Within PBEsol, Pt_Ru at the prismatic ⟨a⟩ edge dislocation in Ru (P6₃/mmc) (Burgers vector b = 1/3⟨11-20⟩, dislocation line ∥ [0001], glide plane (11̄00), defect spacing along the line 8.5 Å) is found to have a distance from Pt to its nearest atom (at the core) of 2.62 Å, a Löwdin charge of Pt (at the core) of 0.24 e, a distance of its best site from the core's centre of 1.6 Å and an excess Voronoi volume of its best site in the clean core of 21.2 %.
An O atom (of a hydroxyl; neighbours Zn at 1.97 Å (which has 4 O), In at 2.19 Å (5 O), In at 2.43 Å (4 O); H at 0.981 Å; 0.98 Å from the defect) at interstitial H (charge -1; as a hydroxyl; nearest metals Zn at 2.4 Å, In at 2.5 Å, In at 2.5 Å, In at 2.6 Å and Ga at 2.9 Å) in amorphous InGaZnO4 of low density (5.53 g/cm³) was studied in HSE06 ΔSCF on r2SCAN geometries (remark: a learned potential made the glass; it may ionize in a larger cell; metals trap two of the electrons, and in HSE06 such forms are almost never as stable as charge +1; without the cell's charged background, about 0.2 eV higher per unit of positive charge), where its core-level O 1s binding-energy shift (relative to its element's mean in the defect-free film) equals 1.31 eV.
Within r²SCAN, the ISF lying in the (111) plane of Ir (Fm3̄m) (in-plane biaxial strain of −2% (negative = compressive)) (remark: rough) is found to have an expansion normal to the fault of 0.03 Å.
the reaction MoCl* → Mo* + Cl* on Mo(110) precovered with 6.2 I per nm² (1.12 nm² cell) was studied in rev-vdW-DF2 (remark: this method missed its lab check on clean surfaces' barriers; the barrier may be too high, as the path starts above the reactants' lowest state), where its activation barrier from the adsorbed reactant equals 0.62 eV, its reverse activation barrier from the separately adsorbed products equals 0.89 eV and its energy of the transition state less that on the clean surface, both relative to the gas equals 1.14 eV.
2,2,6,6-tetramethyl-3,5-heptanedione (enol) adsorbed on bare W(110) (1.48 nm² cell) was studied in r2SCAN+rVV10, where its change in the cell's dipole moment on adsorption (positive if its positive end points outward) equals 0.90 e Å, its change in work function on adsorption equals -1.10 eV, its zero-point correction to the adsorption energy equals -0.13 eV and its harmonic entropy of adsorption (250 °C, 1 bar) equals -242 J/(mol K).
Within r2SCAN+rVV10, single Zn atom on freestanding monolayer h-BN with a divacancy (as adsorbed) is found to have a Bader charge of Zn of 0.74 e, a Hirshfeld moment of Zn of 0.00 μB, a net spin moment of 0 μB, a shortest Zn-N distance of 1.85 Å and a shortest Zn-B distance of 2.09 Å.
The ligand transfer F* + SiCl3(CH3) → Cl* + SiFCl2(CH3), which hands Cl to a top Hf atom (originally bonded to 5 F and 3 O) on fluorinated monoclinic HfO2(-111), with 18.3 F per nm² (1.31 nm² cell) was studied in HSE06-D3(BJ)//r2SCAN+rVV10 (remark: r2SCAN+rVV10 missed its lab check on barriers; the product has a lower form; the starting site has a lower form; the surface is metastable, as it has a lower form), where its overall barrier (largest rise from any state to a later one, desorption included) equals 1.32 eV.
The mean spectrum of 8 random O atoms in a-In–Ga–Zn–O with cation ratio In:Ga:Zn = 4:2:3 (quenched sample no. 2, free of defects, convolved with a 1 eV broadening function, energies calibrated on the observed peak of ZnO) was studied in LAK with a full core hole on r2SCAN geometries (remark: not checked against measurements; a learned potential made the glass), where its peak cross-section of the O K-edge absorption (the only peak) equals 0.80 Mb.
an isolated Pd atom on a single MoS₂ layer was studied in transition-state theory on r2SCAN+rVV10 (remark: this method missed its lab check on barriers), where its rate per path of hopping in the easiest direction (25 °C) equals 320000 s⁻¹, its rate per path of hopping in the easiest direction (100 °C) equals 8.5e+06 s⁻¹, its rate per path of hopping in the easiest direction (250 °C) equals 3.6e+08 s⁻¹ and its rate per path of hopping in the easiest direction (400 °C) equals 2.9e+09 s⁻¹.
Within ωB97M-V without VV10//ωB97X-D3(BJ), gaseous Ti(OMe) (name: methoxotitanium) (remark: not checked against measurements; a ground state's spin is unsure) is found to have a mean static electronic polarizability of 17.5 Å³.
Within PBEsol (partly with r2SCAN force constants) + T-matrix and Boltzmann transport, a Cr-on-Si substitution in beta-Si₃N₄ (neutral defect with 2 unpaired electrons, concentration 1 × 10²⁰ cm⁻³, directionally averaged) (remark: the same calculation in r2SCAN missed its lab check; leaves out scattering by the defect's spin or reorientation; this method makes the pure crystal's conductivity far too high; a defect's relative effect may be much too large) is found to have a reduction of the lattice thermal conductivity at 300 K of 47 %.
the gas-phase ion-pair formation e⁻ + SiEt(NMe2) → SiEt⁺ + NMe2⁻ + e⁻ was studied in r2SCAN-D4//ωB97X-D3(BJ) (remark: not checked against measurements), where its thermochemical threshold energy at 0 K equals 10.22 eV.
Within HSE06-D3(BJ)//r2SCAN+rVV10, the etch step (*O)SiF3 + PF3(g) → *OPF2 + SiF4(g) (PF3 breaking the last Si-O back bond; once the site has reacted with 2 HF) on OH-functionalized amorphous SiO₂ at 4.1 OH/nm² (Si center with bond distances of 1.56, 1.57 and 1.57 Å to F and 1.60 Å to O before reaction, 1.60 Å bond cleaved, 1.45 nm² simulation cell) (remark: r2SCAN+rVV10 missed its lab check on barriers; a higher saddle may lie on the way; one patch of a glass that a learned potential made; one site of one small amorphous model; the surface is metastable, as it has a lower form) is found to have an activation barrier (from the adsorbed state) of 1.88 eV, a transition-state energy (relative to the separated reactants) of 1.55 eV, a reverse barrier (from the adsorbed products) of 1.41 eV and an overall barrier (largest rise from any state to a later one, desorption included) of 1.88 eV.
Within rev-vdW-DF2, atomic Cl adsorbed on Al-terminated Al3Ti(110) is found to have a zero-point energy change on adsorption of 0.02 eV, a net Bader charge on the adsorbate of -0.88 e, a work function change on adsorption (one adsorbate per 1.4 nm²) of 0.13 eV and a highest harmonic wavenumber of the adsorbate of 223 cm-1.
Slip by 1/3[-12-10] on (10-10) in Hf (P63/mmc) (under 2% tensile biaxial strain in the plane) was studied in r²SCAN (remark: not checked against measurements), where its unstable stacking fault energy (relaxed only along the normal) equals 496 mJ/m², its fraction of the slip at the energy's maximum (relaxed only along the normal) equals 0.42 and its greatest restoring stress (relaxed only along the normal) equals 5.99 GPa.
gaseous Ge(OMe) (name: methoxogermanium) was studied in ωB97M-V//ωB97X-D3(BJ), where its Ge 4p share of the extra electron's orbital in the relaxed anion equals 91 %, its O 2p share of the extra electron's orbital in the relaxed anion equals 7 % and its root-mean-square radius of the extra electron's orbital in the relaxed anion equals 2.1 Å.